Calculated properties

| Formula | System | Method | Remark | ¹¹⁵In hyperfine tensor average (A_xx + A_yy + A_zz)/3 [MHz] | ¹¹⁵In hyperfine coupling tensor principal component (smallest in magnitude) [MHz] | ¹¹⁵In hyperfine coupling tensor principal component (intermediate in magnitude) [MHz] | ¹¹⁵In A-tensor principal value (largest by absolute value) [MHz] |
|---|---|---|---|---|---|---|---|
| melt-quenched amorphous InGaZnO4 (quench rate 3 K/ps) | In atom (neighbours O at 2.07, 2.10, 2.18, 2.20 and 2.21 Å; nearest metal Zn at 2.98 Å; 4.49 Å from the defect) at an O vacancy (charge +1; the missing O was bonded to 1 In, 1 Ga and 2 Zn; nearest metals Ga at 1.8 Å, Zn at 1.9 Å, In at 2.5 Å, Zn at 2.8 Å and Ga at 3.6 Å) | HSE06 on r2SCAN geometries | not checked against measurements; a learned potential made the glass; it may ionize in a larger cell; this method's Ga and In couplings were 30 to 70% too small in two measured radicals; the isotropic part lacks core polarization; this form is never the stable one in HSE06 | 151 | 147 | 147 | 157 |
| amorphous In-Ga-Zn oxide (In:Ga:Zn = 1:1:2) | In atom (neighbours O at 2.12, 2.15, 2.17, 2.22, 2.39 and 2.54 Å; nearest metal Zn at 2.87 Å; 4.62 Å from the defect) at an O vacancy (charge +1; the missing O was bonded to 1 In and 2 Zn; nearest metals Zn at 2.0 Å, Zn at 2.3 Å, In at 2.3 Å, Ga at 3.3 Å and Ga at 3.5 Å) | HSE06 on r2SCAN geometries | not checked against measurements; a learned potential made the glass; it may ionize in a larger cell; this method's Ga and In couplings were 30 to 70% too small in two measured radicals; the isotropic part lacks core polarization; this form is never the stable one in HSE06 | 189 | 187 | 188 | 192 |
| amorphous indium gallium oxide with an atomic In:Ga ratio of 1:1 | In atom (neighbours O at 2.06, 2.11, 2.14, 2.23, 2.29 and 2.40 Å; nearest metal Ga at 2.99 Å; 5.51 Å from the defect) at an O vacancy (charge +1; the missing O was bonded to 2 In and 1 Ga; nearest metals In at 2.0 Å, Ga at 3.1 Å, In at 3.1 Å, Ga at 3.2 Å and Ga at 3.2 Å) | LAK on r2SCAN geometries | not checked against measurements; a learned potential made the glass; the isotropic part lacks core polarization; this form is never the stable one in HSE06 | 41.4 | 39.6 | 40.0 | 44.5 |